| formula | symmetry | case | method | remark | result |
|---|---|---|---|---|---|
| hexagonal LiCaP | P6_3/mmc | - | DFT-HSE06 | without LO-TO splitting | highest optical phonon frequency at Γ 466 1/cm |
| monoclinic ScLu3C2F4 | Cm | - | rVV10 | doubtful | electron band mass 0.54 m_0 |
| rhombohedral Ca3Sr2BaAs6 | R32 | - | DFT (LDA) | - | B_0 49 GPa |
| orthorhombic Bi3YO4Se2 | Amm2 | -1% (001) biaxial strain | r²SCAN+rVV10 | - | calculated smallest direct gap 2.244 eV |
| GePb2 | P3m1 | - | PBEsol+SOC | - | calculated VBM–CBM gap 0.00 eV |
| tetragonal LaGe2 | I4_1/amd | in the LaSi2 lattice | PET-MAD-S 1.6 (machine-learned potential) | without LO-TO splitting | highest optical phonon frequency at Γ 269 1/cm |
| half-Heusler RuNbSb | F-43m | -3.6% (001) biaxial strain | DFT-HSE06 | - | calculated smallest direct gap 2.064 eV |
| trigonal GaBNP | P3m1 | - | DFT-PBEsol | - | min. optical phonon freq. at Γ (imag. as negative) -76.01 1/cm |
| rhombohedral Cu2Ni3 | R-3m | 8 GPa | EAM (force field) | - | min. optical phonon freq. at Γ (imag. as negative) 88.07 1/cm |
| tetragonal Zr3Sc | P4/mmm | in the YZr3 lattice | DFT-HSE06 | - | calculated VBM–CBM gap 0.00 eV |
| baddeleyite-type TiO2 | P2_1/c | - | DFT-PBEsol | - | minimum first-shell distance around O 1.866 Å; longest center-to-vertex distance in the O coordination polyhedron 2.185 Å |
| Al4NAs3 | Amm2 | - | DFT-HSE06 | - | volume 19.2 A^3/atom |
| orthorhombic PdRb2OSe | Imm2 | - | DFT-PBEsol | - | formation energy per atom -0.88 eV atom⁻¹ |
| tetragonal InTi2ScN | P4/mmm | - | PET-OMat-S (machine-learned potential) | doubtful: the cell and its end members may not have kept one structure | alloy formation enthalpy from the Pm-3m parent compounds Ti3InN and Sc3InN 23.64 meV per atom |
| L12 Co3Nb | - | - | DFT-PBEsol | without LO-TO splitting | highest optical phonon frequency at Γ 265 1/cm |
| cubic Zr4BN3 | Pm-3m | - | OFR2 | - | formation energy per atom -1.70 eV atom⁻¹ |